{"formula": "AlBIn6N2P6", "sg": "Imm2", "case": "+1.5% [010] uniaxial strain", "xc": "GGA-PBE", "volume [Å³/atom]": 21.0}